Task: estimate the PET-OMAD-S (machine-learned potential) result for SrRhSn (P4/nmm, No. 129).
Answer: bulk modulus 47 GPa

Task: estimate the rVV10 result for a neutral Se vacancy (site 1 of 5) in Zr2Sn3S5Se5 (P3m1) (45-atom cell, from the pure elements).
Answer: formation energy 1.0 eV